DFT results

compound; symmetry; system; method; remark; result; expt.
Gd2AgZn; P4/mmm, #123; biaxial ε∥ = +1%, (001) plane; PBEsol; -; "unit cell dimension a 3.621 angstrom; c 6.992 angstrom; calculated density 8.832 g cm⁻³; average nearest-neighbour interatomic distance 3.086 angstrom; shortest Zn–X distance (X in the first shell) 3.071 angstrom; largest Zn–ligand distance in the first coordination shell 3.071 angstrom"; -
NbWSe2Te2; P3m1, #156; biaxial ε∥ = -0.5%, (0001) plane; r²SCAN+rVV10; -; "unit cell dimension a 3.484 angstrom; c 27.25 angstrom; calculated density 7.998 g cm⁻³; average nearest-neighbour interatomic distance 2.647 angstrom; shortest Te–X distance (X in the first shell) 2.715 angstrom; largest Te–ligand distance in the first coordination shell 2.791 angstrom"; -
Hf2AuNiCu2In2; P-4m2; -; AM05; -; mean density of states in a window of roughly ±0.2 eV centred on EF 0.229 states/eV per atom; -
chalcopyrite zinc silicon arsenide; -; biaxial ε∥ = -3.6%, (110) plane; PET-OMat-S+D3(BJ) (machine-learned potential); -; "strain energy 26.63 meV per atom; average of the two in-plane principal stresses (tension taken as positive) -5.499 GPa"; -
Hf2ZrN2; R3m; at 5 GPa; r²SCAN-L; -; V/N 14 Å³/atom; -
Fe6AlSnC2; P4/mmm; P4/mmm order with 67% unlike pairs; PBEsol+DMFT; -; "highest long-lived on-site d-electron moment in the paramagnetic (PM) phase 0.870 μ_B; instantaneous d-shell moment (maximum over sites) 1.927 μ_B; quasi-particle mass in units of the bare band mass 2.342"; -
SiS2 (silicon disulfide); P6322, #182; -; PET-MAD-S 1.6 (machine-learned potential); doubtful: it includes the strain energy of another functional's geometry; formation energy from the elements -0.5 eV/atom; SiS2 (Ibam): formation enthalpy = -250.6 kJ/mol (298 K)
CScMo; P3m1, #156; -; PET-OMat-S (machine-learned potential); -; lowest zone-centre optic mode frequency (negative when imaginary) 32.78 cm^-1; -
ordered W0.5Mo0.5Ni; P4/mmm, #123; -; PBEsol; -; bulk modulus K 271 GPa; -
Y3GaSe2; C2/m, #12; -; PBEsol; doubtful: it relaxed to a cell whose proportions differ from the given one's by over 8%; "mean density of states in a window of roughly ±0.4 eV centred on EF 0.408 states/eV per atom; energy difference ΔE with respect to the Immm ordered configuration 29.00 meV per atom"; -
CoIr2Pd2; I4/mmm, #139; -; LDA; -; "mean density of states in a window of roughly ±0.2 eV centred on EF 1.525 states/eV per atom; spin polarization near the Fermi level -4.54 %; maximum site-projected spin moment 0.921 μ_B"; -
B2 lead selenide; -; -; r2SCAN; -; "unit cell dimension a 3.765 angstrom; calculated density 8.905 g cm⁻³; average nearest-neighbour interatomic distance 3.260 angstrom; shortest Pb–X distance (X in the first shell) 3.260 angstrom; largest Pb–ligand distance in the first coordination shell 3.260 angstrom"; PbSe (Fm-3m): density = 8.1 g/cm³ (300 K)
Cu6Si2O7; C2/m, #12; -; r2SCAN; -; average distance from the Cu site to its first coordination shell 2.066 angstrom; -
SnMo3S2Se4Te2; P3m1, #156; -; rev-vdW-DF2; -; V/N 22 Å³/atom; -
ordered Ga0.5Al0.5N; Cm, #8; biaxial ε∥ = -0.75%, (100) plane; MACE-MPA-0 (machine-learned potential); -; V/N 11 Å³/atom; -
NbPt2Se5Te; P3m1, #156; -; r²SCAN+rVV10; -; "mean density of states in a window of roughly ±0.2 eV centred on EF 0.290 states/eV per atom; G_Hill 25.53 GPa; E_VRH 63.51 GPa; elastic stiffness c11 145.9 GPa; elastic stiffness c12 43.81 GPa; elastic stiffness c13 22.54 GPa"; -